Simulation summary

Within DFT-r2SCAN, α-Ga4GeO8 (C2/m) (+4.5% shear strain between [010] and [001]) is found to have a harmonic mean of the directional hole effective masses of 3.142 m₀, a total energy per atom referenced to zero strain of 6.305 meV/atom and a stress in shear of 4.042 GPa.

LiAsI4 (C2/m) was studied in PET-OMAD-S+D3(BJ) (machine-learned potential) (remark: without LO-TO splitting), where its highest Γ-point phonon frequency equals 274 cm^-1.